Relaxed structures from a DFT study of the reaction N-SiMe(NMe2)2* + NH3 → N-SiMe(NH2)(NMe2)* + HNMe2 (co-reactant's ligand exchange; following N-H* + SiMe(NMe2)3 → N-SiMe(NMe2)2* + HNMe2; the grafted Si is bonded to one NH of the surface) on β-Si3N4(0001) with 6.0 NH2 and 6.0 NH per nm²

They can include metastable forms, forms that only their symmetry keeps from distorting, and reference structures, such as a clean host or a free molecule. Many lattices were held, and may come from another functional. Learned potentials proposed many of the starting structures, and made any amorphous part.

A slab (5 C, 62 H, 72 N and 46 Si atoms), relaxed in r2SCAN+rVV10 with the first 60 atoms held:
185
Lattice="13.1581 0 0 -6.5791 11.3953 0 0 0 27.5" pbc="T T F"
H 10.907 0.976 6
H 6.859 1.361 6
H 1.971 1.461 6
H 4.328 4.775 6
H 0.28 5.159 6
H 8.55 5.26 6
H -2.251 8.573 6
H 6.859 8.958 6
H 1.971 9.058 6
H 4.546 1.866 6.36
H -0.657 2.727 6.36
H 9.268 3.005 6.359
H -2.033 5.664 6.36
H 5.922 6.525 6.36
H 2.69 6.803 6.359
H 4.546 9.463 6.36
H -0.657 10.323 6.36
H -3.89 10.602 6.359
N 8.772 0 7.197
Si 10.487 0.212 7.197
Si 7.731 1.378 7.197
Si 1.52 2.207 7.197
N -0.203 2.392 7.197
N 4.609 2.426 7.197
N 8.752 2.779 7.197
N 2.193 3.798 7.197
Si 3.908 4.011 7.197
Si 1.152 5.177 7.197
Si 8.099 6.006 7.197
N -1.97 6.225 7.197
N 6.376 6.19 7.197
N 2.173 6.577 7.197
N -4.386 7.597 7.197
Si -2.672 7.809 7.197
Si 7.731 8.975 7.197
Si 1.52 9.804 7.197
N -0.203 9.989 7.197
N 4.609 10.023 7.197
N -4.406 10.375 7.197
N 4.386 0 8.649
N 10.985 1.02 8.649
N 1.97 1.372 8.649
N 6.782 1.406 8.649
Si 5.059 1.591 8.649
Si -1.152 2.42 8.649
Si 9.251 3.586 8.649
N -2.193 3.798 8.649
N 4.406 4.818 8.649
N 0.203 5.205 8.649
N 8.549 5.171 8.649
Si -1.52 5.39 8.649
Si 5.427 6.218 8.649
Si 2.672 7.384 8.649
N 4.386 7.597 8.649
N -2.173 8.617 8.649
N 1.97 8.969 8.649
N 6.782 9.003 8.649
Si 5.059 9.188 8.649
Si -1.152 10.017 8.649
Si -3.908 11.183 8.649
Si 10.493 0.2 10.104
Si 7.74 1.389 10.101
Si 1.504 2.209 10.099
N -0.221 2.39 10.094
N 4.618 2.414 10.091
N 8.763 2.79 10.094
N 2.191 3.799 10.123
Si 3.912 3.997 10.099
Si 1.158 5.19 10.1
Si 8.085 6.006 10.102
N -1.964 6.212 10.094
N 6.36 6.191 10.096
N 2.179 6.593 10.096
N -4.385 7.597 10.132
Si -2.664 7.798 10.101
Si 7.738 8.986 10.1
Si 1.506 9.8 10.111
N -0.218 9.988 10.094
N 4.614 10.007 10.097
N -4.399 10.387 10.091
N 2.193 11.392 10.138
N 1.951 1.374 11.549
Si 5.078 1.587 11.55
Si -3.911 11.201 11.549
N 4.386 0.002 11.637
N 10.989 0.998 11.561
N 6.798 1.422 11.555
Si -1.163 2.406 11.557
Si 9.25 3.601 11.555
N -2.191 3.8 11.647
N 4.411 4.798 11.551
N 0.212 5.224 11.551
N 8.531 5.173 11.556
Si -1.506 5.389 11.557
Si 5.415 6.201 11.557
Si 2.664 7.399 11.56
N -2.164 8.601 11.554
N 1.94 8.97 11.58
N 6.792 9.014 11.553
Si 5.072 9.178 11.556
Si -1.163 10.01 11.554
N 4.384 7.592 11.652
N -0.157 2.417 12.936
N 4.557 2.447 12.928
N 8.769 2.718 12.935
N 6.418 6.209 12.94
N -2.015 6.256 12.942
N 2.185 6.508 12.945
N -0.166 10.045 12.94
N 4.556 10.041 12.938
N -4.402 10.328 12.929
Si 10.477 0.222 13.026
Si 7.725 1.367 13.02
Si 1.538 2.205 13.012
Si 3.895 4.016 13.01
Si 1.14 5.145 13.01
Si 8.114 6.007 13.017
Si -2.686 7.829 13.013
Si 7.729 8.967 13.008
N 2.193 3.793 13.146
Si 1.524 9.811 13.053
N 8.771 -0.001 13.209
N 8.769 7.597 13.173
H 4.128 1.815 13.606
H 9.526 2.672 13.618
H -0.48 3.108 13.616
H -2.447 5.622 13.617
H 2.984 6.379 13.573
H 6.072 6.873 13.633
H -3.648 10.281 13.615
H -0.502 10.744 13.606
H 4.224 9.413 13.668
H 1.818 7.903 14.242
N 10.951 1.114 14.429
N 6.694 1.344 14.403
N 2.109 1.395 14.425
N 4.3 4.908 14.425
N 0.152 5.045 14.419
N 8.681 5.176 14.423
N -2.264 8.757 14.408
N 6.75 8.916 14.429
H 11.936 1.343 14.495
H 6.01 2.089 14.452
N 1.938 8.899 14.462
H -1.293 9.022 14.509
H 1.793 0.451 14.597
H 8.375 4.221 14.553
H 5.272 5.087 14.633
H -0.536 5.771 14.56
H 6.082 9.662 14.577
H 3.748 4.672 15.244
H 10.615 0.714 15.295
H 7.171 1.222 15.285
H 2.089 1.964 15.263
H 0.704 4.877 15.253
H 8.613 5.708 15.281
H -2.648 8.413 15.278
H 7.289 8.741 15.268
H 3.983 7.058 15.749
H -0.106 7.652 15.67
Si 2.292 9.21 16.102
H 8.79 0.335 16.178
H 5.558 7.679 16.214
C 4.499 7.672 16.492
N 3.962 9.021 16.508
H 0.658 10.965 16.528
C 0.054 7.698 16.747
C 1.738 10.889 16.691
H 2.124 5.917 16.923
N 2.295 4.911 17.024
N 1.448 7.986 17.034
H 5.754 9.998 17.019
H -0.236 6.726 17.174
H -0.633 8.454 17.168
C 4.714 9.909 17.365
H 4.282 10.912 17.369
H 1.508 4.527 17.538
H 4.404 7.175 17.475
H 3.099 4.82 17.638
H 1.918 11 17.765
H 4.753 9.558 18.413
C 1.681 8.031 18.469
H 2.725 8.278 18.679
H 1.467 7.055 18.927
H 1.045 8.775 18.978

A slab (3 C, 55 H, 71 N and 46 Si atoms), relaxed in r2SCAN+rVV10 with the first 60 atoms held:
175
Lattice="13.1581 0 0 -6.5791 11.3953 0 0 0 27.5" pbc="T T F"
H 10.907 0.976 6
H 6.859 1.361 6
H 1.971 1.461 6
H 4.328 4.775 6
H 0.28 5.159 6
H 8.55 5.26 6
H -2.251 8.573 6
H 6.859 8.958 6
H 1.971 9.058 6
H 4.546 1.866 6.36
H -0.657 2.727 6.36
H 9.269 3.005 6.359
H -2.033 5.664 6.36
H 5.922 6.525 6.36
H 2.689 6.803 6.359
H 4.546 9.463 6.36
H -0.657 10.323 6.36
H -3.89 10.602 6.359
N 8.772 0 7.197
Si 10.487 0.212 7.197
Si 7.731 1.379 7.197
Si 1.52 2.207 7.197
N -0.203 2.392 7.197
N 4.609 2.426 7.197
N 8.752 2.779 7.197
N 2.193 3.798 7.197
Si 3.908 4.011 7.197
Si 1.152 5.177 7.197
Si 8.099 6.006 7.197
N -1.97 6.225 7.197
N 6.376 6.191 7.197
N 2.173 6.577 7.197
N -4.386 7.597 7.197
Si -2.672 7.809 7.197
Si 7.731 8.975 7.197
Si 1.52 9.804 7.197
N -0.203 9.989 7.197
N 4.609 10.023 7.197
N -4.406 10.375 7.197
N 4.386 0 8.649
N 10.985 1.02 8.649
N 1.97 1.372 8.649
N 6.783 1.406 8.649
Si 5.059 1.591 8.649
Si -1.152 2.42 8.649
Si 9.251 3.586 8.649
N -2.193 3.799 8.649
N 4.406 4.818 8.649
N 0.203 5.205 8.649
N 8.549 5.171 8.649
Si -1.52 5.389 8.649
Si 5.427 6.218 8.649
Si 2.672 7.384 8.649
N 4.386 7.597 8.649
N -2.173 8.617 8.649
N 1.97 8.969 8.649
N 6.782 9.003 8.649
Si 5.059 9.188 8.649
Si -1.152 10.017 8.649
Si -3.908 11.183 8.649
Si 10.492 0.201 10.103
Si 7.739 1.39 10.102
Si 1.505 2.207 10.101
N -0.219 2.391 10.093
N 4.617 2.413 10.092
N 8.761 2.791 10.093
N 2.192 3.799 10.133
Si 3.914 3.997 10.1
Si 1.159 5.19 10.1
Si 8.086 6.005 10.102
N -1.962 6.212 10.093
N 6.361 6.19 10.094
N 2.181 6.592 10.094
N -4.386 7.596 10.133
Si -2.664 7.798 10.102
Si 7.738 8.986 10.1
Si 1.505 9.802 10.108
N -0.219 9.988 10.094
N 4.616 10.01 10.093
N -4.4 10.388 10.093
N 2.193 11.393 10.135
N 4.385 0.001 11.64
N 10.99 1.002 11.558
N 1.948 1.373 11.554
N 6.797 1.424 11.555
Si 5.077 1.586 11.552
Si -1.164 2.408 11.553
Si 9.249 3.599 11.556
N -2.191 3.799 11.642
N 4.412 4.8 11.554
N 0.214 5.222 11.552
N 8.529 5.172 11.557
Si -1.506 5.386 11.553
Si 5.416 6.206 11.554
Si 2.664 7.401 11.557
N 4.384 7.595 11.649
N -2.166 8.6 11.557
N 1.942 8.97 11.57
N 6.793 9.015 11.554
Si 5.072 9.182 11.551
Si -1.162 10.008 11.555
Si -3.911 11.199 11.553
N -0.157 2.429 12.933
N 4.547 2.446 12.928
N 8.769 2.717 12.936
N -2.026 6.248 12.933
N 6.423 6.225 12.935
N 2.187 6.504 12.938
N -0.161 10.034 12.936
N 4.554 10.047 12.926
N -4.399 10.319 12.935
Si 10.477 0.229 13.025
Si 7.724 1.364 13.021
Si 1.535 2.206 13.017
Si 3.895 4.02 13.012
Si 1.14 5.15 13.013
Si 8.118 6.007 13.018
Si -2.681 7.825 13.019
Si 7.726 8.961 13.012
Si 1.53 9.812 13.042
N 8.772 0 13.196
N 2.192 3.795 13.184
N -4.387 7.598 13.185
H 4.125 1.812 13.608
H 9.521 2.667 13.625
H -0.489 3.122 13.607
H -2.455 5.614 13.609
H 2.969 6.411 13.59
H 6.08 6.897 13.62
H 4.188 9.42 13.637
H -3.637 10.268 13.614
H -0.506 10.711 13.62
H 1.771 7.922 14.268
N 10.947 1.109 14.436
N 6.694 1.333 14.402
N 2.096 1.371 14.422
N 4.35 4.927 14.413
N 0.118 5.075 14.401
N 8.677 5.172 14.422
N -2.23 8.722 14.426
N 1.968 8.911 14.443
N 6.722 8.929 14.431
H 1.792 0.414 14.543
H 11.929 1.358 14.466
H 6.017 2.082 14.47
H 8.384 4.212 14.547
H 5.337 5.118 14.529
H -0.566 5.811 14.518
H -1.245 8.924 14.541
H 6.122 9.739 14.543
H 10.698 0.598 15.278
H 7.162 1.173 15.282
H 2.019 1.897 15.282
H 3.934 4.6 15.276
H 0.583 4.856 15.272
H 8.612 5.698 15.284
H -2.634 8.371 15.286
H 7.268 8.781 15.273
H 4.654 8.781 15.746
Si 2.331 9.227 16.092
H 8.632 0.263 16.329
H 2.185 5.991 16.254
N 4.04 9.408 16.253
H -0.123 7.144 16.449
H 0.493 10.849 16.555
C 1.563 10.783 16.766
H 3.557 6.825 17.003
C 2.48 6.654 17.087
N 1.768 7.915 17.079
H 4.417 9.578 17.176
C 0.34 7.732 17.26
H -0.169 8.699 17.302
H 1.698 10.831 17.851
H 2.292 6.112 18.024
H 0.137 7.208 18.205

A slab (3 C, 55 H, 71 N and 46 Si atoms), relaxed in r2SCAN+rVV10 with the first 60 atoms held:
175
Lattice="13.1581 0 0 -6.5791 11.3953 0 0 0 27.5" pbc="T T F"
H 10.907 0.976 6
H 6.859 1.361 6
H 1.971 1.461 6
H 4.328 4.775 6
H 0.28 5.159 6
H 8.55 5.26 6
H -2.251 8.573 6
H 6.859 8.958 6
H 1.971 9.058 6
H 4.546 1.866 6.36
H -0.657 2.727 6.36
H 9.269 3.005 6.359
H -2.033 5.664 6.36
H 5.922 6.525 6.36
H 2.689 6.803 6.359
H 4.546 9.463 6.36
H -0.657 10.323 6.36
H -3.89 10.602 6.359
N 8.772 0 7.197
Si 10.487 0.212 7.197
Si 7.731 1.379 7.197
Si 1.52 2.207 7.197
N -0.203 2.392 7.197
N 4.609 2.426 7.197
N 8.752 2.779 7.197
N 2.193 3.798 7.197
Si 3.908 4.011 7.197
Si 1.152 5.177 7.197
Si 8.099 6.006 7.197
N -1.97 6.225 7.197
N 6.376 6.191 7.197
N 2.173 6.577 7.197
N -4.386 7.597 7.197
Si -2.672 7.809 7.197
Si 7.731 8.975 7.197
Si 1.52 9.804 7.197
N -0.203 9.989 7.197
N 4.609 10.023 7.197
N -4.406 10.375 7.197
N 4.386 0 8.649
N 10.985 1.02 8.649
N 1.97 1.372 8.649
N 6.783 1.406 8.649
Si 5.059 1.591 8.649
Si -1.152 2.42 8.649
Si 9.251 3.586 8.649
N -2.193 3.799 8.649
N 4.406 4.818 8.649
N 0.203 5.205 8.649
N 8.549 5.171 8.649
Si -1.52 5.389 8.649
Si 5.427 6.218 8.649
Si 2.672 7.384 8.649
N 4.386 7.597 8.649
N -2.173 8.617 8.649
N 1.97 8.969 8.649
N 6.782 9.003 8.649
Si 5.059 9.188 8.649
Si -1.152 10.017 8.649
Si -3.908 11.183 8.649
Si 10.492 0.201 10.103
Si 7.739 1.389 10.102
Si 1.505 2.208 10.101
N -0.22 2.391 10.094
N 4.619 2.413 10.093
N 8.761 2.79 10.094
N 2.193 3.798 10.132
Si 3.914 3.997 10.1
Si 1.159 5.189 10.1
Si 8.086 6.005 10.102
N -1.962 6.212 10.094
N 6.361 6.19 10.094
N 2.181 6.591 10.093
N -4.385 7.596 10.133
Si -2.663 7.798 10.101
Si 7.739 8.985 10.1
Si 1.505 9.801 10.108
N -0.219 9.989 10.092
N 4.617 10.01 10.095
N -4.4 10.389 10.093
N 2.193 11.393 10.136
N 4.384 0.004 11.64
N 10.989 1.003 11.559
N 1.948 1.375 11.555
N 6.798 1.422 11.557
Si 5.078 1.588 11.554
Si -1.164 2.408 11.555
Si 9.247 3.598 11.557
N -2.193 3.799 11.646
N 4.414 4.799 11.553
N 0.214 5.219 11.553
N 8.531 5.171 11.555
Si -1.506 5.386 11.555
Si 5.417 6.204 11.554
Si 2.667 7.401 11.554
N 4.387 7.595 11.648
N -2.165 8.601 11.554
N 1.942 8.969 11.569
N 6.795 9.011 11.553
Si 5.074 9.181 11.553
Si -1.164 10.011 11.552
Si -3.912 11.2 11.553
N -0.156 2.429 12.935
N 4.558 2.451 12.934
N 8.762 2.717 12.938
N 6.425 6.218 12.935
N -2.017 6.251 12.938
N 2.193 6.5 12.93
N -0.164 10.043 12.932
N 4.563 10.05 12.929
N -4.403 10.321 12.934
Si 10.479 0.227 13.025
Si 7.725 1.36 13.024
Si 1.537 2.206 13.018
Si 3.898 4.022 13.014
Si 1.143 5.15 13.012
Si 8.119 6.005 13.017
Si -2.681 7.825 13.015
Si 7.729 8.958 13.009
Si 1.527 9.809 13.041
N 2.196 3.794 13.179
N -4.385 7.594 13.179
N 2.195 11.391 13.201
H 4.137 1.817 13.615
H 9.517 2.67 13.625
H -0.489 3.114 13.616
H -2.442 5.618 13.617
H 2.971 6.411 13.588
H 6.081 6.888 13.622
H -3.642 10.269 13.614
H -0.498 10.737 13.604
H 4.238 9.434 13.668
H 1.758 7.893 14.217
N 10.943 1.118 14.432
N 6.701 1.308 14.41
N 2.097 1.372 14.423
N 4.338 4.936 14.416
N 0.144 5.088 14.419
N 8.68 5.173 14.423
N -2.241 8.741 14.412
N 1.93 8.88 14.43
N 6.736 8.906 14.432
H 1.789 0.418 14.55
H 11.928 1.351 14.484
H 6.03 2.057 14.516
H -0.526 5.839 14.529
H -1.266 8.999 14.5
H 8.382 4.216 14.554
H 5.323 5.115 14.564
H 6.117 9.698 14.573
H 10.647 0.658 15.286
H 7.157 1.082 15.283
H 2.026 1.904 15.28
H 3.878 4.65 15.271
H 0.671 4.953 15.273
H 8.623 5.703 15.282
H -2.618 8.397 15.286
H 7.285 8.74 15.269
H 4.709 8.489 15.73
H -0.108 7.871 16.047
Si 2.41 9.098 16.051
H 8.696 0.158 16.202
N 4.124 9.182 16.181
H 0.687 10.709 16.825
C 1.781 10.694 16.79
N 1.797 7.715 16.908
C 0.362 7.517 16.968
H 4.557 9.507 17.033
H 0.119 6.45 17.074
H -0.106 8.041 17.821
H 2.147 10.827 17.814
H 3.544 7.326 17.995
H 2.289 6.086 18.139
C 2.466 7.169 18.069
H 2.116 7.614 19.018

A slab (3 C, 55 H, 71 N and 46 Si atoms), relaxed in r2SCAN+rVV10 with the first 60 atoms held:
175
Lattice="13.1581 0 0 -6.5791 11.3953 0 0 0 27.5" pbc="T T F"
H 10.907 0.976 6
H 6.859 1.361 6
H 1.971 1.461 6
H 4.328 4.775 6
H 0.28 5.159 6
H 8.55 5.26 6
H -2.251 8.573 6
H 6.859 8.958 6
H 1.971 9.058 6
H 4.546 1.866 6.36
H -0.657 2.727 6.36
H 9.269 3.005 6.359
H -2.033 5.664 6.36
H 5.922 6.525 6.36
H 2.689 6.803 6.359
H 4.546 9.463 6.36
H -0.657 10.323 6.36
H -3.89 10.602 6.359
N 8.772 0 7.197
Si 10.487 0.212 7.197
Si 7.731 1.379 7.197
Si 1.52 2.207 7.197
N -0.203 2.392 7.197
N 4.609 2.426 7.197
N 8.752 2.779 7.197
N 2.193 3.798 7.197
Si 3.908 4.011 7.197
Si 1.152 5.177 7.197
Si 8.099 6.006 7.197
N -1.97 6.225 7.197
N 6.376 6.191 7.197
N 2.173 6.577 7.197
N -4.386 7.597 7.197
Si -2.672 7.809 7.197
Si 7.731 8.975 7.197
Si 1.52 9.804 7.197
N -0.203 9.989 7.197
N 4.609 10.023 7.197
N -4.406 10.375 7.197
N 4.386 0 8.649
N 10.985 1.02 8.649
N 1.97 1.372 8.649
N 6.783 1.406 8.649
Si 5.059 1.591 8.649
Si -1.152 2.42 8.649
Si 9.251 3.586 8.649
N -2.193 3.799 8.649
N 4.406 4.818 8.649
N 0.203 5.205 8.649
N 8.549 5.171 8.649
Si -1.52 5.389 8.649
Si 5.427 6.218 8.649
Si 2.672 7.384 8.649
N 4.386 7.597 8.649
N -2.173 8.617 8.649
N 1.97 8.969 8.649
N 6.782 9.003 8.649
Si 5.059 9.188 8.649
Si -1.152 10.017 8.649
Si -3.908 11.183 8.649
Si 10.492 0.2 10.101
Si 7.739 1.388 10.101
Si 1.505 2.207 10.102
N -0.219 2.392 10.095
N 4.616 2.413 10.095
N 8.76 2.79 10.093
N 2.193 3.798 10.132
Si 3.914 3.998 10.101
Si 1.158 5.188 10.102
Si 8.086 6.006 10.101
N -1.962 6.212 10.093
N 6.361 6.19 10.094
N 2.182 6.589 10.092
N -4.385 7.597 10.131
Si -2.663 7.798 10.101
Si 7.739 8.987 10.1
Si 1.505 9.801 10.106
N -0.219 9.988 10.094
N 4.617 10.01 10.095
N -4.399 10.389 10.093
N 2.193 11.392 10.131
Si 2.672 7.399 11.549
N 4.385 0.001 11.644
N 10.992 1.002 11.553
N 1.95 1.375 11.557
N 6.794 1.422 11.554
Si 5.076 1.587 11.556
Si -1.164 2.408 11.557
Si 9.245 3.6 11.555
N 10.964 3.798 11.645
N 4.414 4.799 11.556
N 0.214 5.22 11.556
N 8.528 5.172 11.555
Si -1.506 5.384 11.555
Si 5.419 6.206 11.555
N 4.389 7.597 11.647
N -2.165 8.6 11.554
N 1.946 8.967 11.564
N 6.795 9.017 11.553
Si 5.076 9.186 11.556
Si -1.162 10.007 11.557
Si -3.912 11.199 11.554
N -0.161 2.421 12.941
N 4.568 2.449 12.943
N 8.753 2.726 12.937
N -2.021 6.248 12.935
N 6.421 6.218 12.94
N 2.204 6.497 12.928
N -0.159 10.031 12.939
N 4.56 10.052 12.938
N -4.4 10.32 12.935
Si 10.473 0.232 13.017
Si 7.724 1.363 13.015
Si 1.533 2.204 13.021
Si 3.897 4.018 13.014
Si 1.143 5.152 13.017
Si 8.116 6.004 13.018
Si -2.683 7.822 13.014
Si 7.729 8.958 13.011
Si 1.536 9.814 13.032
N 8.771 0.001 13.167
N 2.194 3.792 13.178
N 8.771 7.594 13.176
H 4.142 1.815 13.622
H 9.514 2.667 13.618
H -0.501 3.091 13.632
H -2.442 5.615 13.618
H 2.994 6.388 13.569
H 6.088 6.906 13.617
H 4.152 9.42 13.627
H -3.636 10.263 13.612
H -0.498 10.715 13.617
H 1.863 7.909 14.167
N 10.88 1.136 14.429
N 6.737 1.289 14.434
N 2.097 1.372 14.426
N 4.332 4.93 14.428
N 0.147 5.113 14.427
N 8.68 5.174 14.423
N -2.245 8.733 14.412
N 2.018 8.897 14.407
N 6.722 8.901 14.417
H 1.797 0.413 14.544
H 5.32 5.124 14.541
H -0.526 5.866 14.501
H -1.267 8.962 14.526
H 6.082 9.677 14.525
H 11.857 1.337 14.593
H 6.075 2.041 14.574
H 8.387 4.215 14.554
H 10.436 0.729 15.246
H 7.272 1.106 15.275
H 1.999 1.898 15.285
H 3.938 4.542 15.277
H 0.683 5.046 15.285
H 8.628 5.704 15.282
H -2.653 8.409 15.279
H 7.232 8.731 15.275
H 3.087 7 16.141
Si 1.96 9.096 16.108
H 4.699 9.161 16.13
H -0.167 10.4 16.344
H 5.099 10.838 16.536
H -0.391 8.665 16.587
N 2.388 7.513 16.665
N 3.045 10.339 16.663
C 0.275 9.507 16.797
C 4.448 9.99 16.795
H 8.193 0.273 17.445
H 9.847 0.898 17.419
C 2.661 11.39 17.582
H 2.506 7.341 17.654
H 4.703 9.68 17.824
H 0.29 9.651 17.882
H 2.795 11.103 18.64

A slab (3 C, 55 H, 71 N and 46 Si atoms), relaxed in r2SCAN+rVV10 with the first 60 atoms held:
175
Lattice="13.1581 0 0 -6.5791 11.3953 0 0 0 27.5" pbc="T T F"
H 10.907 0.976 6
H 6.859 1.361 6
H 1.971 1.461 6
H 4.328 4.775 6
H 0.28 5.159 6
H 8.55 5.26 6
H -2.251 8.573 6
H 6.859 8.958 6
H 1.971 9.058 6
H 4.546 1.866 6.36
H -0.657 2.727 6.36
H 9.268 3.005 6.359
H -2.033 5.664 6.36
H 5.922 6.525 6.36
H 2.69 6.803 6.359
H 4.546 9.463 6.36
H -0.657 10.323 6.36
H -3.89 10.602 6.359
N 8.772 0 7.197
Si 10.487 0.212 7.197
Si 7.731 1.378 7.197
Si 1.52 2.207 7.197
N -0.203 2.392 7.197
N 4.609 2.426 7.197
N 8.752 2.779 7.197
N 2.193 3.798 7.197
Si 3.908 4.011 7.197
Si 1.152 5.177 7.197
Si 8.099 6.006 7.197
N -1.97 6.225 7.197
N 6.376 6.19 7.197
N 2.173 6.577 7.197
N -4.386 7.597 7.197
Si -2.672 7.809 7.197
Si 7.731 8.975 7.197
Si 1.52 9.804 7.197
N -0.203 9.989 7.197
N 4.609 10.023 7.197
N -4.406 10.375 7.197
N 4.386 0 8.649
N 10.985 1.02 8.649
N 1.97 1.372 8.649
N 6.782 1.406 8.649
Si 5.059 1.591 8.649
Si -1.152 2.42 8.649
Si 9.251 3.586 8.649
N -2.193 3.798 8.649
N 4.406 4.818 8.649
N 0.203 5.205 8.649
N 8.549 5.171 8.649
Si -1.52 5.39 8.649
Si 5.427 6.218 8.649
Si 2.672 7.384 8.649
N 4.386 7.597 8.649
N -2.173 8.617 8.649
N 1.97 8.969 8.649
N 6.782 9.003 8.649
Si 5.059 9.188 8.649
Si -1.152 10.017 8.649
Si -3.908 11.183 8.649
Si 10.492 0.201 10.103
Si 7.738 1.389 10.102
Si 1.505 2.208 10.101
N -0.22 2.391 10.094
N 4.618 2.414 10.093
N 8.761 2.79 10.094
N 2.192 3.799 10.132
Si 3.914 3.997 10.1
Si 1.159 5.19 10.101
Si 8.086 6.005 10.102
N -1.962 6.212 10.094
N 6.361 6.19 10.094
N 2.181 6.591 10.094
N -4.385 7.596 10.133
Si -2.664 7.798 10.101
Si 7.739 8.986 10.1
Si 1.505 9.802 10.108
N -0.219 9.989 10.093
N 4.617 10.01 10.095
N -4.401 10.389 10.093
N 2.193 11.393 10.136
N 4.383 0.004 11.641
N 10.988 1.003 11.558
N 1.948 1.375 11.555
N 6.797 1.422 11.556
Si 5.078 1.588 11.554
Si -1.164 2.409 11.556
Si 9.247 3.598 11.557
N -2.193 3.799 11.646
N 4.412 4.8 11.553
N 0.214 5.22 11.554
N 8.531 5.171 11.555
Si -1.506 5.386 11.555
Si 5.417 6.204 11.554
Si 2.668 7.401 11.555
N 4.387 7.595 11.648
N -2.166 8.602 11.554
N 1.942 8.97 11.57
N 6.794 9.011 11.553
Si 5.074 9.182 11.553
Si -1.164 10.011 11.552
Si -3.913 11.2 11.553
N -0.156 2.429 12.935
N 4.559 2.451 12.934
N 8.762 2.717 12.938
N 6.424 6.217 12.934
N -2.018 6.252 12.938
N 2.192 6.502 12.933
N -0.164 10.043 12.932
N 4.565 10.051 12.929
N -4.404 10.321 12.934
Si 10.479 0.228 13.025
Si 7.724 1.361 13.024
Si 1.537 2.207 13.017
Si 3.898 4.023 13.014
Si 1.143 5.151 13.013
Si 8.119 6.004 13.017
Si -2.681 7.826 13.015
Si 7.727 8.958 13.01
Si 1.526 9.81 13.043
N 2.195 3.795 13.179
N -4.386 7.595 13.18
N 2.195 11.391 13.2
H 4.137 1.818 13.615
H 9.517 2.67 13.625
H -0.49 3.113 13.618
H -2.443 5.618 13.616
H 2.971 6.412 13.59
H 6.081 6.887 13.622
H -3.642 10.267 13.613
H -0.499 10.736 13.604
H 4.248 9.435 13.672
H 1.762 7.899 14.237
N 10.942 1.118 14.432
N 6.703 1.31 14.411
N 2.098 1.374 14.422
N 4.339 4.935 14.416
N 0.144 5.091 14.42
N 8.679 5.172 14.422
N -2.243 8.742 14.413
N 1.929 8.89 14.439
N 6.734 8.905 14.434
H 1.793 0.418 14.547
H 11.926 1.347 14.491
H 6.032 2.059 14.517
H -0.53 5.838 14.525
H -1.27 9.002 14.507
H 8.38 4.216 14.556
H 5.323 5.116 14.564
H 6.121 9.697 14.584
H 10.639 0.657 15.283
H 7.165 1.091 15.282
H 2.022 1.904 15.281
H 3.879 4.648 15.271
H 0.671 4.964 15.275
H 8.63 5.704 15.281
H -2.627 8.404 15.285
H 7.282 8.722 15.268
H 4.695 8.52 15.797
H -0.093 7.811 15.973
Si 2.392 9.139 16.06
N 4.104 9.232 16.209
H 8.713 0.215 16.277
C 1.752 10.73 16.801
H 0.658 10.762 16.769
C 0.335 7.555 16.945
N 1.771 7.767 16.935
H 0.099 6.501 17.146
H 4.525 9.593 17.053
H -0.179 8.154 17.719
H 2.05 10.814 17.852
C 2.371 7.371 18.193
H 3.453 7.515 18.159
H 2.179 6.307 18.389
H 1.974 7.933 19.057
